Crystal  Symmetry  System  Theory  Remark  Mean density of states in a window of roughly ±0.4 eV centred on E_F [states/eV per atom]
Ge3C2  I-4m2  In substituting for Ge (site 1 of 4), 3.33% In  LDA  -  0.093
Al2C4W3Zr3  #164  Hf substitutional on Zr (HfZr) (6-fold site), site fraction 1/12  SG4  -  0.368
CaPtAl  Pbcm  -  HSE12  -  0.323
Co2Hf3Sc2  #2  -  r2SCAN+rVV10  -  1.042
HfRh6Ti  #123  neutral Rh-on-Ti antisite (RhTi), simulation box of 32 atoms  r2SCAN  -  0.835
Ga4Pd3PtSr2  #115  neutral Ga vacancy (VGa) (site 3 of 3), simulation box of 30 atoms  r2SCAN  -  0.438
AlOTi3  #63  neutral Al vacancy (VAl), simulation box of 30 atoms  r2SCAN  doubtful: the average over energy may be far from the value at the Fermi level itself, and can even change the other way  0.643
GeNTi3  #63  -  PBEsol  -  0.544
AlTi2Zn  #123  neutral Ti-on-Al antisite (TiAl), simulation box of 32 atoms  HISS  -  0.682
InPtRh2  #123  neutral Pt vacancy (VPt), simulation box of 32 atoms  r2SCAN+SOC  -  0.872
Ti2AlC MAX phase  P63/mmc  Pt substituting for Ti, 25% Pt  HSE06  -  0.357
pyrite-type LiO2  -  -  r2SCAN+D4  -  1.201